At the r2SCAN meta-GGA level, the (10-10) surface of Ca2PdAuAs2 (space group P-6m2) (ending in half a plane of PdAs over AuAs and, on the other side, ending in half a plane of PdAs over 2 Ca) shows an averaged surface energy E_surf of 1.09 J m⁻² and a directionally averaged mean tensile surface stress f of 0.8 N/m.
According to r2SCAN meta-GGA, the (103) surface of AgCuCdSiS4 (space group I-4) (ending in S over Si and, on the other side, ending in Ag over S) has an averaged surface energy E_surf of 0.49 J m⁻² and a directionally averaged mean tensile surface stress f of 0.4 N/m.
At the r2SCAN meta-GGA level, Hf8C4N(0001) surface (space group R-3m) (terminated by 4 Hf over 4 C and, on the other side, terminated by N over 4 Hf) shows an averaged surface energy E_surf of 2.20 J m⁻² and a directionally averaged mean tensile surface stress f of 1.8 N/m.
At the r2SCAN meta-GGA level, YAl3N4(001) surface (space group Cm) (terminated by N over Al) shows an averaged surface energy E_surf of 1.75 J m⁻² and a directionally averaged mean tensile surface stress f of 1.7 N/m.
According to r2SCAN meta-GGA, the (100) surface of Cr3AlB4 (space group Pmmm) (ending in 3 Cr over AlB4 and, on the other side, ending in AlB4 over 3 Cr) has an averaged surface energy E_surf of 3.02 J m⁻² and a directionally averaged mean tensile surface stress f of 0.2 N/m.
According to r2SCAN meta-GGA, Ir2ZnB2(001) surface (space group I4/mmm) (terminated by Zn over Ir and, on the other side, terminated by Ir over 2 B) has an averaged surface energy E_surf of 2.17 J m⁻² and a directionally averaged mean tensile surface stress f of 2.7 N/m.
At the r2SCAN+rVV10 level, AgCuIn2Te4(001) surface (space group I-4) (terminated by a half-occupied layer of Te over CuIn and, on the other side, terminated by a half-occupied layer of Te over AgIn) shows an averaged surface energy E_surf of 0.59 J m⁻² and a directionally averaged mean tensile surface stress f of 0.6 N/m.
According to r2SCAN meta-GGA, LaNi2Rh3(0001) surface (space group P6/mmm) (terminated by 3 Rh over LaNi2 and, on the other side, terminated by LaNi2 over 3 Rh) has an averaged surface energy E_surf of 2.22 J m⁻² and a directionally averaged mean tensile surface stress f of 1.6 N/m.
At the r2SCAN meta-GGA level, Mg2Au3Zn(100) surface (space group P4/mmm) (terminated by Mg2Zn over 3 Au and, on the other side, terminated by 3 Au over Mg2Zn) shows an averaged surface energy E_surf of 1.24 J m⁻² and a directionally averaged mean tensile surface stress f of 0.9 N/m.
At the r2SCAN meta-GGA level, FeNiP6(110) surface (space group C2/m) (terminated by a half-occupied layer of P over 2 P) shows an averaged surface energy E_surf of 1.54 J m⁻² and a directionally averaged mean tensile surface stress f of 0.1 N/m.
At the r2SCAN meta-GGA level, Ca2ScRh4As3(001) surface (space group P-4m2) (terminated by a half-occupied layer of Rh over Ca and, on the other side, terminated by a half-occupied layer of Rh over ScAs) shows an averaged surface energy E_surf of 1.16 J m⁻² and a directionally averaged mean tensile surface stress f of 2.4 N/m.
At the r2SCAN+rVV10 level, the (111) surface of Cu2CdSnTe2Se2 (space group Fmm2) (ending in half a plane of Se over Cu and, on the other side, ending in half a plane of Se over Cd) shows an averaged surface energy E_surf of 0.59 J m⁻² and a directionally averaged mean tensile surface stress f of 0.4 N/m.
According to r2SCAN+U+rVV10, the (1-10) surface of CoC8O4F4·4H2O (space group P-1) (ending in half a plane of O over H) has an averaged surface energy E_surf of 0.31 J m⁻² and a directionally averaged mean tensile surface stress f of 0.4 N/m.
According to r2SCAN meta-GGA, NiAs-type TiAs(10-11) surface (terminated by As over Ti and, on the other side, terminated by Ti over As) has an averaged surface energy E_surf of 1.65 J m⁻² and a directionally averaged mean tensile surface stress f of 0.4 N/m.
At the r2SCAN meta-GGA level, HfZrAu(101) surface (space group I4mm) (terminated by Hf over Zr and, on the other side, terminated by Au over Zr) shows an averaged surface energy E_surf of 2.04 J m⁻² and a directionally averaged mean tensile surface stress f of 2.2 N/m.
According to r2SCAN meta-GGA, Ni3PtSi4(100) surface (space group P21/m) (terminated by a half-occupied layer of Si over 2 Si and, on the other side, terminated by a half-occupied layer of Si over Si and Ni2Pt2) has an averaged surface energy E_surf of 2.15 J m⁻² and a directionally averaged mean tensile surface stress f of 2.5 N/m.
At the r2SCAN meta-GGA level, half-Heusler MgPtSb(100) surface (terminated by Pt over MgSb and, on the other side, terminated by MgSb over Pt) shows an averaged surface energy E_surf of 1.18 J m⁻² and a directionally averaged mean tensile surface stress f of 0.2 N/m.
According to r2SCAN meta-GGA, CuGaSeS(11-1) surface (space group Cc) (terminated by Cu over S and, on the other side, terminated by Se over Ga, Se and Ga) has an averaged surface energy E_surf of 0.49 J m⁻² and a directionally averaged mean tensile surface stress f of 0.0 N/m.
At the r2SCAN+rVV10 level, the (10-11) surface of CdInPS (space group R3m) (ending in S over In and, on the other side, ending in Cd over P) shows an averaged surface energy E_surf of 0.97 J m⁻² and a directionally averaged mean tensile surface stress f of 0.0 N/m.
At the r2SCAN+U level, TiV2O4(311) surface (space group Fd-3m) (terminated by a half-occupied layer of V over 4 O) shows an averaged surface energy E_surf of 1.61 J m⁻², an E − E_VBM of occupied surface states of 0.17 eV, an E_CBM − E_SS (lowest unoccupied surface state) of 0.77 eV and a directionally averaged mean tensile surface stress f of 0.2 N/m.
According to r2SCAN meta-GGA, Sr6Nb2O11(012) surface (space group P1) (terminated by O over NbO and, on the other side, terminated by Sr2O2 over SrO) has an averaged surface energy E_surf of 0.98 J m⁻² and a directionally averaged mean tensile surface stress f of 0.6 N/m.
According to r2SCAN meta-GGA, CaYAu2Ga4(011) surface (space group Amm2) (terminated by a half-occupied layer of Ca over Y and, on the other side, terminated by a half-occupied layer of Ca over Au) has an averaged surface energy E_surf of 1.22 J m⁻² and a directionally averaged mean tensile surface stress f of 1.4 N/m.
At the r2SCAN meta-GGA level, B2 ScCd(111) surface (terminated by Sc over Cd and, on the other side, terminated by Cd over Sc) shows an averaged surface energy E_surf of 1.40 J m⁻² and a directionally averaged mean tensile surface stress f of 0.7 N/m.
At the r2SCAN meta-GGA level, CaSnO3(101) surface (space group Imma) (terminated by Ca over 2 O and, on the other side, terminated by O over Sn2O2) shows an averaged surface energy E_surf of 1.36 J m⁻², an E − E_VBM of occupied surface states of 0.16 eV, an E_CBM − E_SS (lowest unoccupied surface state) of 1.06 eV and a directionally averaged mean tensile surface stress f of 1.4 N/m.
At the r2SCAN meta-GGA level, Nb4RhIr3(001) surface (space group Pmmm) (terminated by NbRh over NbIr and, on the other side, terminated by NbIr over NbIr and NbIr) shows an averaged surface energy E_surf of 2.79 J m⁻² and a directionally averaged mean tensile surface stress f of 3.1 N/m.
At the r2SCAN meta-GGA level, the (0001) surface of V6C2N (space group P-31m) (ending in N over 3 V and, on the other side, ending in 3 V over 2 C) shows an averaged surface energy E_surf of 3.57 J m⁻² and a directionally averaged mean tensile surface stress f of 1.1 N/m.
At the r2SCAN meta-GGA level, Ba2Ag2NiO2Se2(103) surface (space group I4/mmm) (terminated by NiO over BaAg and, on the other side, terminated by BaAg over OSe2) shows an averaged surface energy E_surf of 0.62 J m⁻², an E − E_VBM of occupied surface states of 0.28 eV and a directionally averaged mean tensile surface stress f of 0.4 N/m.
According to r2SCAN+U, CaGe2VO7(001) surface (space group C2) (terminated by O over Ge and, on the other side, terminated by O over O and CaV) has an averaged surface energy E_surf of 1.10 J m⁻² and a directionally averaged mean tensile surface stress f of 1.6 N/m.
At the r2SCAN meta-GGA level, filled skutterudite LaRu4P12(110) surface (terminated by 2 P over Ru2P2 and, on the other side, terminated by P over 2 P) shows an averaged surface energy E_surf of 1.57 J m⁻² and a directionally averaged mean tensile surface stress f of -0.3 N/m.
According to r2SCAN meta-GGA, La2Rh3Ir(10-11) surface (space group R-3m) (terminated by Rh over La and, on the other side, terminated by La over Rh2Ir) has an averaged surface energy E_surf of 1.62 J m⁻² and a directionally averaged mean tensile surface stress f of 3.2 N/m.
At the r2SCAN meta-GGA level, Ba4Al3Ge5(0001) surface (space group P-6m2) (terminated by AlGe over Ba, AlGe and Ba and, on the other side, terminated by Ba over 2 Ge) shows an averaged surface energy E_surf of 0.78 J m⁻² and a directionally averaged mean tensile surface stress f of 1.2 N/m.
At the r2SCAN meta-GGA level, the (101) surface of MgCdSi2As4 (space group I-4) (ending in half a plane of As over Cd and, on the other side, ending in half a plane of As over Mg) shows an averaged surface energy E_surf of 0.80 J m⁻², an E_CBM − E_SS (lowest unoccupied surface state) of 0.37 eV and a directionally averaged mean tensile surface stress f of 2.0 N/m.